{"formula": "MoF₆ adsorbed on the Si-terminated Mo₃Si(110) surface pre-covered by 17.7 Mo nm⁻²", "case": "simulation cell of 1.35 nm² in the surface plane", "xc": "RPBE//rev-vdW-DF2", "remark": "the same calculation in rev-vdW-DF2 missed its lab check on clean surfaces; it may split as it lands", "surface binding energy of the adsorbate, E_b (negative if bound) [eV]": -4.06}
{"formula": "Al(hfac)(CH3)2 adsorbed on Al/Cu-terminated η2-CuAl(001) (axes b < c < a)", "case": "hfac: hexafluoroacetylacetonate", "xc": "r2SCAN+rVV10//rev-vdW-DF2", "remark": "the same calculation in rev-vdW-DF2 missed its lab check", "surface binding energy of the adsorbate, E_b (negative if bound) [eV]": -3.05, "energy of formation from Al(s), CH₄(g), H₂O(g), HF(g) and H₂(g) [eV]": 6.91}
{"formula": "SiF₄ on bare wurtzite-structured ZnO(101̄0)", "case": "adsorbed without dissociation, 0.75/nm²", "xc": "rev-vdW-DF2//r2SCAN+rVV10", "remark": "not checked against measurements", "adsorption energy, negative when adsorption is favourable [eV]": -1.50}
{"formula": "WF₆ adsorbate on Ge(110) with a complete Ge–H termination layer", "case": "adsorbed without dissociation, 0.74/nm²", "xc": "r2SCAN+rVV10", "remark": "not checked against measurements; the gap nearly closes, so it's sensitive to the cell and method", "adsorption energy, negative when adsorption is favourable [eV]": -0.25}
{"formula": "CH₃CHCHC(CH₃)O on the Al/Cu-terminated (101) facet of the θ phase of CuAl₂", "xc": "r2SCAN+rVV10//rev-vdW-DF2", "remark": "the same calculation in rev-vdW-DF2 missed its lab check", "surface binding energy of the adsorbate, E_b (negative if bound) [eV]": -2.16, "E_form (ref. CH₄(g), H₂O(g), H₂(g)) [eV]": 3.92}
{"formula": "CoCp2 adsorbed on fluorinated rutile TiO2(110), with 5.2 terminal F and 5.2 bridging F per nm²", "case": "coverage 0.87 per nm², intact", "xc": "rev-vdW-DF2//r2SCAN+rVV10", "remark": "not checked against measurements; a self-trapped state could be lower; the gap nearly closes, so it's sensitive to the cell and method; depends on the slab's thickness; the surface is metastable, as it has a lower form", "adsorption energy, negative when adsorption is favourable [eV]": -2.73}
{"formula": "SiF₄ adsorbed on amorphous HfO₂ (F: 6.7 nm⁻²)", "case": "adsorbed without dissociation, 0.84/nm²", "xc": "HSE06-D3//r2SCAN+rVV10", "remark": "not checked against measurements; one small patch, and a learned potential made the glass; the surface is metastable, as it has a lower form; a bond of the surface opens", "adsorption energy, negative when adsorption is favourable [eV]": -0.90}
{"formula": "GeH4 adsorbed on bare InP(110)", "case": "coverage 0.68 per nm², intact", "xc": "RPBE-D3//r2SCAN+rVV10", "remark": "the same calculation in r2SCAN+rVV10 missed its lab check", "adsorption energy, negative when adsorption is favourable [eV]": -0.27}
{"formula": "CH₃CH(CH₃)OH adsorbed on the (0001) surface of ruthenium precovered with 1.3 hfac per nm²", "case": "1.59 nm² cell, hfac: hexafluoroacetylacetonate", "xc": "rev-vdW-DF2", "remark": "this method missed its lab check on clean surfaces", "surface binding energy of the adsorbate, E_b (negative if bound) [eV]": -1.40}
{"formula": "atomic Cl adsorbed on Al/Ni-terminated NiAl(110) precovered with 22.4 Ni per nm²", "case": "0.94 nm² cell", "xc": "r2SCAN+rVV10//rev-vdW-DF2", "remark": "the same calculation in rev-vdW-DF2 missed its lab check on clean surfaces; the surface itself rearranges; may include the slab's own magnetism; the layer rearranges into a lower form than its reference", "surface binding energy of the adsorbate, E_b (negative if bound) [eV]": -3.97, "change in adsorption energy relative to the clean surface (positive = weaker binding) [eV]": -0.52}
{"formula": "SiH₃Cl on Si-terminated MnP-type RhSi(011) (cell axes b < a < c) pre-covered with 8.8 Cl/nm²", "case": "simulation cell of 1.58 nm² in the surface plane", "xc": "optB88-vdW//rev-vdW-DF2", "remark": "the same calculation in rev-vdW-DF2 missed its lab check on clean surfaces", "surface binding energy of the adsorbate, E_b (negative if bound) [eV]": -0.37}
{"formula": "RhCl3 adsorbed on Rh(111) precovered with 9.9 O per nm²", "case": "1.01 nm² cell", "xc": "optB88-vdW//rev-vdW-DF2", "remark": "the same calculation in rev-vdW-DF2 missed its lab check on clean surfaces; the layer rearranges into a higher form than its reference, and a lower one may exist; the search may have missed a lower arrangement of the layer", "surface binding energy of the adsorbate, E_b (negative if bound) [eV]": -2.48}
{"formula": "Al(CH₃)₃ adsorbed on the Pt (111) facet", "xc": "RPBE//rev-vdW-DF2", "remark": "the same calculation in rev-vdW-DF2 missed its lab check; a bond is so stretched that an adsorbate may be little more than its pieces", "surface binding energy of the adsorbate, E_b (negative if bound) [eV]": -1.35, "formation energy w.r.t. Al(s) + CH₄(g) + H₂(g) [eV]": 0.75}
{"formula": "SiHCl3 adsorbed on Ni/Si-terminated NiSi(111) precovered with 0.6 iPr-dad per nm²", "case": "1.54 nm² cell, iPr-dad: 1,4-diisopropyl-1,4-diazabutadiene", "xc": "optB88-vdW//rev-vdW-DF2", "remark": "the same calculation in rev-vdW-DF2 missed its lab check on clean surfaces", "surface binding energy of the adsorbate, E_b (negative if bound) [eV]": -0.65}
{"formula": "SiH3CH3 adsorbed on Si-terminated tetragonal MoSi2(112) precovered with 3.6 (Cp) per nm²", "case": "simulation cell of 1.65 nm² in the surface plane", "xc": "optB88-vdW//rev-vdW-DF2", "remark": "the same calculation in rev-vdW-DF2 missed its lab check on clean surfaces; the search may have missed a lower arrangement of the layer", "surface binding energy of the adsorbate, E_b (negative if bound) [eV]": -0.41}
{"formula": "CH₃N(CH₃)CH₂CHNCH₃ adspecies on the Al termination of Ni₂Al₃(101̄1)", "xc": "RPBE//rev-vdW-DF2", "remark": "the same calculation in rev-vdW-DF2 missed its lab check", "surface binding energy of the adsorbate, E_b (negative if bound) [eV]": -1.58, "E_form (ref. CH₄(g), NH₃(g), H₂(g)) [eV]": 5.39}
{"formula": "Ru(dmbd)(CO)3 adsorbed on Al-terminated RuAl(100) precovered with 22.3 Ru per nm²", "case": "1.61 nm² cell, dmbd: 2,3-dimethylbutadiene", "xc": "RPBE//rev-vdW-DF2", "remark": "the same calculation in rev-vdW-DF2 missed its lab check on clean surfaces; an adsorbed state may be short-lived; it may split as it lands; the search may have missed a lower arrangement of the layer", "surface binding energy of the adsorbate, E_b (negative if bound) [eV]": -2.76}
{"formula": "MoO₂Cl₂ on the fluorinated MgO(111) surface (bridging F, 13.1 per nm²)", "case": "adsorbed without dissociation, 1.09/nm²", "xc": "RPBE-D3//r2SCAN+rVV10", "remark": "not checked against measurements", "adsorption energy, negative when adsorption is favourable [eV]": -0.47}
{"formula": "H₂Se precursor or reactant on an unpassivated monoclinic ZrO₂(1̄11) surface", "case": "adsorbed without dissociation, 0.75/nm²", "xc": "r2SCAN+rVV10", "remark": "not checked against measurements; at best metastable, as a reacted form is lower in r2SCAN+rVV10", "adsorption energy, negative when adsorption is favourable [eV]": -0.67}
{"formula": "Si2H6 adsorbed on bare bixbyite In2O3(111)", "case": "coverage 0.56 per nm², intact", "xc": "RPBE-D3//r2SCAN+rVV10", "remark": "not checked against measurements; at best metastable, as a reacted form is lower in r2SCAN+rVV10", "adsorption energy, negative when adsorption is favourable [eV]": -0.49}
{"formula": "acetic acid adsorbed on AlN(10-10), with one F on each top Al and one H on each top N", "case": "adsorbed without dissociation, 1.08/nm²", "xc": "r2SCAN+rVV10", "remark": "not checked against measurements", "adsorption energy, negative when adsorption is favourable [eV]": -0.91}
{"formula": "WF6 adsorbed on GaN(10-10), with one F on each top Ga and one H on each top N", "case": "coverage 1.01 per nm², intact", "xc": "rev-vdW-DF2//r2SCAN+rVV10", "remark": "not checked against measurements", "adsorption energy, negative when adsorption is favourable [eV]": -0.34}
{"formula": "Si₂H₆_ad on the Si termination of tetragonal WSi₂(112) already bearing F adatoms at an areal density of 14.5 nm⁻²", "case": "simulation cell of 1.24 nm² in the surface plane", "xc": "optB88-vdW//rev-vdW-DF2", "remark": "the same calculation in rev-vdW-DF2 missed its lab check on clean surfaces; the surface itself rearranges; the layer rearranges into a lower form than its reference; the layer has a lower arrangement that the search missed; may include a further rebuilding of the surface", "surface binding energy of the adsorbate, E_b (negative if bound) [eV]": -0.44, "change in adsorption energy relative to the clean surface (positive = weaker binding) [eV]": 0.03}
{"formula": "SiHCl₃ adsorbed on the bare (111) facet of Pd", "case": "adsorbed without dissociation, 0.95/nm²", "xc": "rev-vdW-DF2", "remark": "the same calculation in r2SCAN+rVV10 missed its lab check; at best metastable, as a reacted form is lower in r2SCAN+rVV10", "adsorption energy, negative when adsorption is favourable [eV]": -0.61}
{"formula": "WF6 adsorbed on β-Si3N4(10-10) with 4.5 NH2 and 4.5 NH per nm²", "case": "coverage 0.76 per nm², intact", "xc": "RPBE-D3//r2SCAN+rVV10", "remark": "not checked against measurements; a bond of the surface opens", "adsorption energy, negative when adsorption is favourable [eV]": -0.82}
{"formula": "RhF4 adsorbed on Al/Rh-terminated RhAl(110) precovered with 7.9 C per nm²", "case": "1.01 nm² cell", "xc": "RPBE//rev-vdW-DF2", "remark": "the same calculation in rev-vdW-DF2 missed its lab check on clean surfaces; the surface itself rearranges; the layer rearranges into a lower form than its reference; the layer has a lower arrangement that the search missed; may include a further rebuilding of the surface; the layer is metastable", "surface binding energy of the adsorbate, E_b (negative if bound) [eV]": -7.56, "change in adsorption energy relative to the clean surface (positive = weaker binding) [eV]": -2.37}
{"formula": "NO adsorbed on bare hexagonal La₂O₃(0001)", "case": "adsorbed without dissociation, 0.83/nm²", "xc": "HSE06-D3//r2SCAN+rVV10", "remark": "not checked against measurements", "adsorption energy, negative when adsorption is favourable [eV]": -0.26}
{"formula": "SiCl4 adsorbed on Si-terminated NiSi2(111) precovered with 5.2 CH2CHCH2 per nm²", "case": "1.15 nm² cell", "xc": "RPBE//rev-vdW-DF2", "remark": "the same calculation in rev-vdW-DF2 missed its lab check on clean surfaces; the surface itself rearranges; the layer has a lower arrangement that the search missed; the search may have missed a lower arrangement of the layer", "surface binding energy of the adsorbate, E_b (negative if bound) [eV]": 0.56, "change in adsorption energy relative to the clean surface (positive = weaker binding) [eV]": 0.33}
{"formula": "TiCpCl3 adsorbed on Si-terminated C54-TiSi2(111) precovered with 5.1 I per nm²", "case": "simulation cell of 1.36 nm² in the surface plane", "xc": "RPBE//rev-vdW-DF2", "remark": "the same calculation in rev-vdW-DF2 missed its lab check on clean surfaces", "surface binding energy of the adsorbate, E_b (negative if bound) [eV]": 0.49, "change in adsorption energy relative to the clean surface (positive = weaker binding) [eV]": 0.12}
{"formula": "SiI₃CH₃ adspecies on the Si termination of Mo₅Si₃(110)", "xc": "rev-vdW-DF2", "remark": "this method missed its lab check", "surface binding energy of the adsorbate, E_b (negative if bound) [eV]": -0.86, "formation energy (gas-phase reference states: CH₄, SiH₄, HI, H₂) [eV]": -2.81}
{"formula": "C2H5SH adsorbed on the clean ZrN(100) surface", "case": "adsorbed without dissociation, 0.73/nm²", "xc": "rev-vdW-DF2", "remark": "the same calculation in r2SCAN+rVV10 missed its lab check", "adsorption energy, negative when adsorption is favourable [eV]": -0.86}
{"formula": "Ir(MeCp)(cod) adsorbed on Ir(111) precovered with 3.7 NH per nm²", "case": "1.61 nm² cell, cod: 1,5-cyclooctadiene", "xc": "optB88-vdW//rev-vdW-DF2", "remark": "the same calculation in rev-vdW-DF2 missed its lab check on clean surfaces; the layer has a lower arrangement that the search missed; the search may have missed a lower arrangement of the layer", "surface binding energy of the adsorbate, E_b (negative if bound) [eV]": -1.27}